| Crystal | Symmetry | Method | Formation energy [eV per atom] |
|---|---|---|---|
| La2NiO3F2 | Cccm | r2SCAN meta-GGA | -3.30 |
| HfCdRbF7 | No. 63 | r2SCAN meta-GGA | -3.45 |
| LaBi3O4Te2 | Cmcm | r2SCAN+D4 | -1.58 |
| KVMoF6 | P4/nmm | r2SCAN+U | -2.94 |